When spinel Ni2GeO4 is calculated with Meep, on r2SCAN+U with the gap of HSE06, the wire-grid extinction ratio at 365 nm is 0.0 dB and the wire-grid transmittance at 365 nm is 96 %.